{"formula": "V2PdPt", "sg": "P4/mmm", "xc": "r²SCAN", "lightness (L*)": 81, "CIE 1976 a* coordinate": 1, "CIE 1976 b* coordinate": -2, "chroma (C*ab)": 2}
{"formula": "ordered Hg0.5Cd0.5Te", "sg": "Pnma", "xc": "r2SCAN+rVV10", "principal component of the electric field gradient at the cadmium site [×10²¹ V/m²]": 13.1, "ηQ(Cd)": 0.32}
{"formula": "RuSi", "sg": "P21/c", "xc": "r²SCAN", "remark": "metallic, and in good metals electrons carry most of the heat", "electron thermal conductivity ke at room temperature (WF law) [W m⁻¹ K⁻¹]": 15, "K/G": 2.34, "longitudinal elastic wave velocity (vl) [km s⁻¹]": 6.33, "transverse acoustic velocity [km s⁻¹]": 3.30, "vm [km s⁻¹]": 3.69, "Debye temperature θD [K]": 469, "glass limit of κ_lat [W m⁻¹ K⁻¹]": 1.3}
{"formula": "ordered Ba0.5Ca0.5Pd", "sg": "R-3m", "xc": "r²SCAN", "computed VBM–CBM gap [eV]": 0.00}
{"formula": "PaFePb2O8", "sg": "Cmmm", "xc": "r²SCAN", "principal component of the electric field gradient at the lead site [×10²¹ V/m²]": -8.72, "ηQ(Pb)": 0.48, "principal component of the electric field gradient at the iron site [×10²¹ V/m²]": -1.28, "ηQ(Fe)": 0.28}
{"formula": "Eu2SiS4", "sg": "P21", "xc": "r2SCAN shifted to the HSE06 gap", "589 nm index of refraction with vibration direction approximately normal to (100)": 2.42, "refractive index along the b axis at 589 nm": 2.47, "refractive index at 589 nm at 4° to the c axis": 2.72}
{"formula": "Np2PaCa3N6", "sg": "C2/m", "xc": "r²SCAN", "ΔEf [eV per atom]": -1.58}
{"formula": "V5AlC2", "sg": "Immm", "xc": "r²SCAN", "resistivity × MFP, worst axis [×10⁻¹⁶ Ω m²]": 25.2}